BaAg<sub>2</sub>PtAu in I4mm, no. 107 by r2SCAN -> enthalpy of formation -0.41 eV/atom
half-Heusler ZrIrSb by PET-OMAD-S (machine-learned potential) -> enthalpy of formation -0.94 eV/atom
AlB<sub>3</sub>P<sub>3</sub>As in Pm, no. 6 by rSCAN (remark: doubtful: it includes the strain energy of another functional's geometry) -> enthalpy of formation -0.22 eV/atom
Ti<sub>3</sub>TaAl<sub>2</sub>N<sub>2</sub> in P3m1, no. 156 by HSE06 (remark: doubtful: it includes the strain energy of another functional's geometry) -> enthalpy of formation -1.15 eV/atom
RhPt in R-3m, no. 166 by RPA@r2SCAN (remark: doubtful: it includes the strain energy of another functional's geometry) -> enthalpy of formation -0.01 eV/atom
Y<sub>2</sub>AuCu in P4/mmm, no. 123 by HSE06 -> enthalpy of formation -0.59 eV/atom
IrGa<sub>2</sub> in Fm-3m, no. 225 by vdW-DF-C09 -> enthalpy of formation -0.28 eV/atom
SrScInSnO<sub>6</sub> in R3, no. 146 by PBEsol -> enthalpy of formation -2.42 eV/atom
GaAl2B2As5 in R3m by revTPSS (remark: doubtful: it includes the strain energy of another functional's geometry) -> enthalpy of formation -0.05 eV/atom
SrNiTeO6 in P312 by PBEsol -> enthalpy of formation -1.54 eV/atom
ZrMoN<sub>2</sub> in Amm2, no. 38 by HSE06 (remark: doubtful: it includes the strain energy of another functional's geometry) -> enthalpy of formation -0.99 eV/atom
SnSe<sub>2</sub> (tin(IV) selenide) in I-42d, no. 122 by r2SCAN+rVV10 -> enthalpy of formation -0.38 eV/atom [observed: SnSe2 (P-3m1): formation enthalpy = -124.7 kJ/mol (298 K)]
RuIrNi<sub>2</sub>Al<sub>4</sub> in Pmm2, no. 25 by HSE06 (remark: doubtful: it includes the strain energy of another functional's geometry) -> enthalpy of formation -0.89 eV/atom
PtMnTe4 in P2/m by HSE06 (remark: not the ground state; doubtful: it includes the strain energy of another functional's geometry) -> enthalpy of formation -0.40 eV/atom
Cs2LaLuS4 in P-3m1 by LDA -> enthalpy of formation -1.96 eV/atom
HfVF<sub>6</sub> in Fm-3m, no. 225 by LAK (remark: doubtful: it includes the strain energy of another functional's geometry) -> enthalpy of formation -3.89 eV/atom